Simulation summary

hexagonal CsScI3 [P63/mmc] was studied in r2SCAN+rVV10, where its least plasma energy over polarisations equals 0.85 eV, its share of sunlight that a flat surface absorbs equals 83 % and its plasmonic quality −ε1/ε2 at 633 nm equals 0.00.

SrCd2In [I4/mcm] (wavelength: 532, thickness: 10) was studied in DFT (r2SCAN), where its least plasma energy over polarisations equals 5.11 eV, its ratio of the second-greatest to the greatest of the three principal plasma energies equals 0.81, its reflectance at 532 nm equals 75 %, its plasmonic quality −ε1/ε2 at 532 nm equals 1.42, its lightness L* equals 90 and its redness a* equals 1.

Within DFT (r2SCAN), double perovskite LiBa2OsO6 is found to have a least plasma energy over polarisations of 1.14 eV, a share of sunlight that a flat surface absorbs of 75 % and a transmittance of daylight through a film 200 nm thick of 11 %.

cubic LiPtAs [F-43m] was studied in DFT (r2SCAN), where its least plasma energy over polarisations equals 7.09 eV, its share of sunlight that a flat surface absorbs equals 25 %, its plasmonic quality −ε1/ε2 at 633 nm equals 2.83, its reflectance at 633 nm equals 83 %, its transmittance of daylight through a film 10 nm thick equals 59 % and its contrast of the reflectance between polarisations at 633 nm equals 0 points.

tetragonal BaMg2SnGe [P4/nmm] (wavelength: 633, thickness: 10) was studied in r2SCAN+rVV10, where its least plasma energy over polarisations equals 0.40 eV, its ratio of the second-greatest to the greatest of the three principal plasma energies equals 1, its reflectance at 633 nm equals 43 %, its plasmonic quality −ε1/ε2 at 633 nm equals 0.00, its lightness L* equals 74 and its redness a* equals -2.

monoclinic RbPt2B2 [C2/m] (wavelength: 633, thickness: 10) was studied in DFT-PBEsol, where its least plasma energy over polarisations equals 0.90 eV, its width of the clear window above the lowest plasmon equals 1.13 eV, its reflectance at 633 nm equals 19 %, its plasmonic quality −ε1/ε2 at 633 nm equals 0.00, its lightness L* equals 54 and its redness a* equals 1.

Within r2SCAN+rVV10, monoclinic K3Re2P4 [Cm] is found to have a least plasma energy over polarisations of 0.12 eV, a share of sunlight that a flat surface absorbs of 76 %, a plasmonic quality −ε1/ε2 at 633 nm of 0.00 and a reflectance at 633 nm of 23 %.

Within r2SCAN+rVV10, PtBr2F [Immm] is found to have a least plasma energy over polarisations of 1.58 eV, a share of sunlight that a flat surface absorbs of 56 %, a plasmonic quality −ε1/ε2 at 1550 nm of 3.13, a reflectance at 1550 nm of 42 % and a contrast of the reflectance between polarisations at 1550 nm of 82 points.

Within DFT (r2SCAN), Ba4PtGa2 [P-3m1] (wavelength: 633, thickness: 10) is found to have a least plasma energy over polarisations of 1.84 eV, a reflectance at 633 nm of 46 %, a plasmonic quality −ε1/ε2 at 633 nm of 0.23, a lightness L* of 71, a redness a* of -2 and a yellowness b* of 12.

CaIn2Sn [P4/mmm] (wavelength: 499, thickness: 10) was studied in DFT (r2SCAN), where its least plasma energy over polarisations equals 7.60 eV, its ratio of the second-greatest to the greatest of the three principal plasma energies equals 0.94, its reflectance at 499 nm equals 77 %, its plasmonic quality −ε1/ε2 at 499 nm equals 1.40, its lightness L* equals 91 and its redness a* equals 1.

Within r2SCAN+rVV10, hexagonal Ta2Si2N5 [P-6m2] is found to have a least plasma energy over polarisations of 0.30 eV, a share of sunlight that a flat surface absorbs of 75 %, a plasmonic quality −ε1/ε2 at 633 nm of 0.00 and a reflectance at 633 nm of 22 %.

Within r2SCAN+rVV10, Na3NiGe3 [Cmcm] (wavelength: 633, thickness: 10) is found to have a least plasma energy over polarisations of 0.74 eV, a ratio of the second-greatest to the greatest of the three principal plasma energies of 0.21, a reflectance at 633 nm of 45 %, a plasmonic quality −ε1/ε2 at 633 nm of 0.00, a lightness L* of 70 and a redness a* of 1.